First-principles data

With GGA-PBEsol, we obtain for In2GaAlN4 (Cm, #8) ((001) in-plane biaxial strain of +2.4%) a lattice constant a of 12.63 Å, a lattice constant b of 3.406 Å, a lattice constant c of 11.49 Å, a density of 5.921 g/cm³, a mean distance to the nearest neighbour of 1.992 Å and a shortest distance from N to its first shell of neighbours of 1.889 Å.

Calculations on Zn$_5$Ge$_3$O$_8$ (#8) (under an applied pressure of 1 GPa) with rev-vdW-DF2 yield a volume of 11.6 Å³ per atom.